SnSrSe3 (Pnma, no. 62) by r²SCAN+rVV10 shifted to the HSE06 gap => long-wavelength index of refraction 3.19, ion-clamped dielectric constant 10.1, n(589 nm) 3.63, long-wavelength Δn 0.329, birefringence at 589 nm 0.471, absorption threshold for vertical transitions at α = 1 μm⁻¹ 1.21 eV
Hf4Ca4O11 (Pm, no. 6) by r²SCAN shifted to the HSE06 gap => long-wavelength index of refraction 2.20, ion-clamped dielectric constant 4.83, n(589 nm) 2.41, long-wavelength Δn 0.053, birefringence at 589 nm 0.188, absorption threshold for vertical transitions at α = 1 μm⁻¹ 1.55 eV
BaEr2Se4 (Pnma) by r²SCAN+rVV10 shifted to the HSE06 gap => long-wavelength index of refraction 2.49, ion-clamped dielectric constant 6.18, n(589 nm) 2.66, long-wavelength Δn 0.054, birefringence at 589 nm 0.076, absorption threshold for vertical transitions at α = 1 μm⁻¹ 2.94 eV
C3H5CdNO2S (P212121, no. 19) by r²SCAN+rVV10 shifted to the HSE06 gap => long-wavelength index of refraction 1.88, ion-clamped dielectric constant 3.52, n(589 nm) 1.91, long-wavelength Δn 0.077, birefringence at 589 nm 0.083, νd 33
C9H14Cl4 (P-1) by r²SCAN+rVV10 shifted to the HSE06 gap => long-wavelength index of refraction 1.68, ion-clamped dielectric constant 2.82, n(589 nm) 1.70, long-wavelength Δn 0.077, birefringence at 589 nm 0.082, νd 58
CuBiCaSe3 (P21/m, no. 11) by r²SCAN+rVV10 shifted to the HSE06 gap => long-wavelength index of refraction 3.06, ion-clamped dielectric constant 9.37, n(589 nm) 3.54, long-wavelength Δn 0.080, birefringence at 589 nm 0.222, absorption threshold for vertical transitions at α = 1 μm⁻¹ 2.25 eV
PtRb2Br4 (I4/mmm, no. 139) by r²SCAN+rVV10 shifted to the HSE06 gap => long-wavelength index of refraction 1.79, ion-clamped dielectric constant 3.21, n(589 nm) 1.84, long-wavelength Δn 0.207, birefringence at 589 nm 0.237, νd 25
C14H13BrO3 (P-1, no. 2) by r²SCAN+rVV10 shifted to the HSE06 gap => long-wavelength index of refraction 1.73, ion-clamped dielectric constant 2.98, n(589 nm) 1.76, long-wavelength Δn 0.222, birefringence at 589 nm 0.246, νd 30